Calculated properties

formula & system & method & remark & transition level above valence band of amorphous HfO2 (+1/0) [eV] \\
\hline
V_O defect in the interface region of a-HfO$_{2}$ on a-Al$_{2}$O$_{3}$ & a-Al$_{2}$O$_{3}$ side of interface 1, d = 1.9 Å & r2SCAN & one site in one model; a metastable level in HSE06; the same calculation in HSE06 missed its lab check & 2.80 \\